* Co₆CuRuAl₄ (space group I4mm, No. 107): r2SCAN (remark: doubtful: it relaxed to a cell whose proportions differ from the given one's by over 8%) Co₃CuAl₂–Co₃RuAl₂ mixing energy (P4mm endmembers as reference) 11.75 meV per atom, Poisson's ratio (Voigt–Reuss–Hill average) 0.300, isotropic aggregate VP 5.924 km/s, polycrystalline transverse sound velocity 3.167 km/s, θD^el 459.9 K